Relaxed structures from a DFT study of an O vacancy near the interface of amorphous SiO2 on monolayer MoS2

They can include metastable forms and reference structures, such as a clean host or a free molecule. Learned potentials proposed many of the starting structures, and made any amorphous part.

A periodic cell (H16Mo32O171S64Si82), relaxed in HSE06+D3(BJ):
365
Lattice="12.6898 10.9897 0 -12.6898 10.9897 0 0 0 22.2049" pbc="T T T"
S -0.831 2.814 1.489
S 2.34 2.82 1.49
S -5.589 5.549 1.504
S -2.41 5.559 1.501
S 0.759 5.566 1.498
S 3.929 5.557 1.502
S -7.173 8.305 1.492
S -3.996 8.314 1.5
S -0.837 8.303 1.508
S 2.352 8.306 1.535
S 5.517 8.305 1.504
S 8.693 8.313 1.505
S -2.415 11.049 1.499
S 10.27 11.048 1.495
S -11.942 11.054 1.49
S -8.765 11.058 1.485
S -5.588 11.056 1.494
S 0.753 11.055 1.507
S 3.924 11.056 1.5
S 7.097 11.054 1.5
S -7.17 13.804 1.495
S -3.997 13.797 1.5
S -0.83 13.8 1.501
S 2.338 13.805 1.5
S 5.517 13.801 1.5
S 8.689 13.797 1.497
S -5.584 16.541 1.505
S -2.409 16.544 1.509
S 0.754 16.549 1.5
S 3.926 16.54 1.498
S -0.845 19.29 1.506
S 2.341 19.294 1.506
Mo 0.757 1.897 3.025
Mo -3.996 4.637 3.035
Mo -0.828 4.647 3.029
Mo 2.343 4.644 3.038
Mo -5.58 7.389 3.026
Mo -2.42 7.389 3.04
Mo 0.751 7.389 3.045
Mo 3.934 7.381 3.044
Mo 7.112 7.388 3.033
Mo -10.351 10.146 3.026
Mo -7.18 10.144 3.026
Mo -4.008 10.135 3.035
Mo -0.832 10.135 3.043
Mo 2.341 10.148 3.048
Mo 5.511 10.144 3.038
Mo 8.682 10.135 3.037
Mo -8.762 12.889 3.022
Mo -5.587 12.884 3.035
Mo -2.416 12.881 3.039
Mo 0.756 12.886 3.04
Mo 3.928 12.889 3.033
Mo 7.103 12.885 3.037
Mo 10.275 12.883 3.031
Mo -7.176 15.629 3.037
Mo -3.996 15.625 3.04
Mo -0.829 15.633 3.039
Mo 2.341 15.633 3.04
Mo 5.512 15.63 3.038
Mo -2.421 18.377 3.044
Mo 0.749 18.379 3.037
Mo 3.928 18.373 3.027
Mo -0.833 21.126 3.034
S -0.823 2.821 4.548
S -7.17 8.301 4.546
S 2.342 2.807 4.566
S 3.93 5.55 4.579
S -5.584 5.558 4.568
S -2.416 5.553 4.571
S 0.752 5.555 4.578
S -4.009 8.304 4.574
S -0.836 8.304 4.582
S 2.344 8.307 4.58
S 5.527 8.298 4.557
S 8.684 8.305 4.578
S -2.429 11.044 4.564
S 10.265 11.048 4.559
S -11.934 11.059 4.567
S -8.767 11.066 4.557
S -5.596 11.053 4.57
S 0.752 11.058 4.584
S 3.927 11.071 4.572
S 7.099 11.056 4.576
S -7.178 13.796 4.57
S -4 13.794 4.578
S -0.827 13.806 4.563
S 2.344 13.802 4.577
S 5.515 13.8 4.575
S 8.694 13.797 4.575
S -5.584 16.544 4.572
S -2.417 16.542 4.577
S 3.929 16.55 4.574
S 0.753 16.551 4.579
S -0.832 19.297 4.578
S 2.343 19.302 4.563
H -7.742 8.919 6.703
H 4.921 8.911 6.681
O -1.476 1.388 7.057
O -1.553 12.327 7.119
O 4.653 9.638 7.25
H -0.846 17.635 7.237
H -0.807 6.701 7.264
O -8.024 9.632 7.281
H 10.794 11.593 7.412
H -1.899 11.504 7.471
O -1.672 3.975 7.67
H -2.446 8.317 7.748
O -1.713 14.903 7.7
H -2.465 19.284 7.727
O -1.595 6.646 7.809
O -2.986 9.121 7.788
O 9.694 9.104 7.77
O -1.636 17.582 7.779
O 0.673 2.751 7.921
O 0.635 13.666 7.93
Si -0.956 2.57 8.017
O 7.206 9.836 8.025
O -5.471 9.861 8.043
Si -0.995 13.502 8.062
Si -7.022 10.108 8.446
Si 5.654 10.082 8.427
Si -1.819 5.261 8.648
Si -1.848 16.214 8.646
Si -4.262 9.069 8.776
Si 8.424 9.063 8.764
O 5.315 11.624 8.759
O -7.373 11.653 8.751
O -9.569 13.132 8.898
O 3.103 13.08 8.886
Si 1.563 2.328 9.219
O -3.32 5.317 9.226
O -4.671 7.552 9.154
O 8.033 7.551 9.17
Si 1.548 13.272 9.22
O -3.341 16.285 9.245
O 5.493 14.115 9.446
O -6.023 5.361 9.496
Si -8.11 12.83 9.549
Si 4.569 12.807 9.538
O -7.172 14.13 9.481
O -6.049 16.388 9.527
O -1.292 2.203 9.575
O -1.291 13.167 9.638
O 0.931 0.9 9.735
O -0.684 5.113 9.786
Si -4.622 6.092 9.807
O 5.444 9.195 9.754
O -7.217 9.256 9.8
O 0.926 11.858 9.781
O -0.69 16.088 9.763
Si -4.628 17.085 9.83
O 8.738 9.829 10.149
O -3.944 9.811 10.173
O 4.079 5.151 10.291
Si -7.137 15.502 10.322
Si 5.564 15.482 10.293
O 4.11 16.16 10.258
Si -0.543 1.038 10.419
O 1.303 3.438 10.39
O 11.204 10.717 10.397
O 1.31 14.413 10.365
O 1.669 17 10.393
O 1.659 6.022 10.485
O -1.492 10.714 10.502
Si -0.534 12.014 10.494
Si 0.582 4.846 10.742
Si 0.596 15.83 10.693
O 3.63 18.658 10.718
O 3.656 7.642 10.816
Si 4.545 8.934 11.045
Si -8.184 8.953 11.033
Si 3.138 17.178 11.026
Si 3.139 6.168 11.101
Si -2.998 10.677 11.113
Si 9.72 10.683 11.063
O -8.269 12.55 11.134
O 4.423 12.547 11.128
O -3.57 12.202 11.192
O 9.165 12.212 11.163
O 3.514 10.149 11.298
O -9.224 10.165 11.27
O -4.543 6.029 11.423
O -4.54 17.024 11.445
O 5.882 15.308 11.88
O -6.82 15.353 11.911
O -0.257 1.444 11.96
O -2.112 5.987 12.023
O -0.207 12.43 12.026
O -2.101 16.935 12.014
Si -8.953 11.499 12.142
O -3.482 3.646 12.229
Si 3.788 11.488 12.161
O 0.173 4.969 12.323
O -7.245 8.768 12.343
O 5.556 8.784 12.307
O -3.51 14.628 12.251
O 0.217 15.976 12.276
Si -3.51 5.269 12.391
Si -4.074 13.12 12.427
O 7.046 13.117 12.44
Si 8.667 13.118 12.409
Si -3.509 16.252 12.407
O 0.794 10.046 12.543
O -5.694 13.144 12.452
O 0.76 21.049 12.516
O -2.999 10.065 12.619
O 9.773 10.072 12.568
O 3.102 16.928 12.632
O 3.12 5.896 12.706
O -10.339 12.133 12.657
O 2.404 12.1 12.713
O -0.119 7.59 12.77
O -0.169 18.594 12.766
Si -0.792 6.134 12.935
Si -11.861 11.648 12.861
Si 0.877 11.627 12.918
Si -0.773 17.102 12.909
Si -6.611 14.299 13.108
Si 6.102 14.259 13.08
O -7.964 11.058 13.348
O 4.826 11.057 13.331
Si 0.743 8.741 13.488
Si -6.946 9.811 13.55
Si 5.849 9.814 13.524
O -5.434 10.34 13.545
Si 0.691 19.753 13.474
O 7.365 10.331 13.556
O 2.252 8.183 13.719
O 4.716 13.721 13.727
O 2.19 19.173 13.716
Si -3.886 10.689 13.838
Si 8.919 10.683 13.817
O -3.642 12.304 13.776
O 9.132 12.304 13.751
O -7.997 13.778 13.767
O -3.802 5.591 13.934
O -3.772 16.592 13.953
Si 2.761 17.683 14.016
Si 2.81 6.701 14.073
O 0.407 0.895 14.389
O -5.786 14.916 14.368
O 6.907 14.877 14.353
O -1.286 6.037 14.479
O 0.464 11.831 14.455
O -1.227 16.941 14.457
O 4.189 6.799 14.927
O -7.199 9.061 14.945
O 5.59 9.054 14.91
O 0.114 9.242 14.906
O 1.602 16.925 14.879
O 4.128 17.773 14.885
O 0.058 20.29 14.881
O 1.638 6.001 14.971
Si -2.792 6.065 15.095
Si -2.718 17.015 15.096
O -3.437 10.078 15.243
O 9.432 10.062 15.2
Si 4.112 13.792 15.232
O 2.871 14.787 15.204
O 2.859 3.842 15.295
Si -8.578 13.851 15.281
Si -12.422 10.769 15.546
O -3.421 7.476 15.562
Si 0.308 10.697 15.597
O -3.248 18.457 15.575
Si -7.916 7.92 15.828
Si 4.884 7.943 15.83
O -9.056 12.406 15.803
O 3.605 12.358 15.76
Si 6.803 14.635 15.952
Si -5.877 14.684 15.969
Si 1.83 15.738 15.961
Si 1.842 4.818 16.059
O -2.752 5.03 16.332
Si -3.547 8.89 16.324
Si 9.361 8.894 16.313
O -7.446 14.444 16.284
O 5.237 14.367 16.25
O -2.705 15.975 16.327
O -11.049 10.747 16.385
O 7.655 13.327 16.422
O -5.055 13.357 16.429
O 0.55 14.843 16.437
O 0.549 3.941 16.526
O 1.659 10.697 16.471
O -0.918 11.133 16.507
O 11.776 11.259 16.485
O -9.099 8.622 16.68
O 3.734 8.678 16.695
O -5.304 4.89 16.815
O -5.256 15.913 16.828
O -6.823 7.346 16.891
O 6.007 7.397 16.879
Si -10.001 11.822 16.971
Si 2.714 11.802 16.986
O -4.946 9.103 17.148
O 7.961 9.111 17.132
O -2.27 8.916 17.293
O 2.451 16.363 17.326
O -2.027 19.908 17.269
O 2.473 5.436 17.422
Si -3.83 4.911 17.53
Si -3.777 15.899 17.536
O -3.057 12.101 17.577
O 1.906 2.022 17.724
O 9.637 12.087 17.658
O 1.934 13.006 17.724
Si -4.283 13.096 17.839
Si 0.642 13.985 17.836
Si 0.647 3.038 17.893
Si -1.512 11.778 17.854
Si 11.204 11.829 17.875
Si 8.4 13.088 17.854
Si -6.133 8.342 17.991
Si 6.739 8.393 17.953
O -9.089 10.992 18.006
O 3.679 11.031 18.02
Si -9 9.375 18.11
Si 3.891 9.428 18.121
O -0.69 2.208 18.226
O -0.673 13.125 18.182
O -3.692 3.528 18.348
O -3.676 14.513 18.356
O -3.561 6.149 18.5
O 5.483 9.284 18.534
O -3.455 17.131 18.496
O -7.433 9.152 18.6
O -0.072 8.484 18.715
Si -1.589 9.065 18.747
H -5.881 11.827 18.788
H 6.759 11.854 18.787
Si 1.834 16.407 18.837
Si -1.385 20.061 18.765
Si 2.113 5.259 19.008
O -1.453 10.667 19.041
O 11.379 10.694 19.026
O -5.291 12.555 18.979
O 7.37 12.566 18.98
O 0.937 15.056 19.015
O 0.898 17.705 18.988
O 2.39 19.87 18.952
O 1.017 4.051 19.1
O 2.715 8.83 19.054
O -5.355 7.773 19.289
O 7.464 7.798 19.267
Si 0.884 19.288 19.351
H 3.965 4.175 19.641
O 1.487 6.602 19.61
Si 1.292 8.203 19.57
Si -3.862 7.22 19.671
O -2.639 8.299 19.734
Si -3.738 18.228 19.652
O -2.52 19.307 19.691
O 3.445 4.945 19.867
O 3 16.519 19.948
H 3.572 15.769 20.103
O 0.711 19.581 20.934
O 0.959 8.828 21.014
O -3.91 6.549 21.128
O -3.794 17.571 21.117
H -4.706 6.099 21.417
H -4.591 17.115 21.392
H 1.466 19.489 21.524
H 1.622 8.748 21.706
